Computed values

rev-vdW-DF2 gives solid Mo(C5Me5)(NtBu)Cl2 (molecular solid, space group P212121, 4 formula units in the primitive cell) a mean Mo-Cl bond length of 2.371 Å, a mean Mo-N bond length of 1.730 Å, a mean Mo-C bond length of 2.392 Å, a shortest intermolecular Cl-H contact of 2.78 Å, a shortest intermolecular C-H contact of 2.76 Å and a shortest intermolecular H-H contact of 2.25 Å.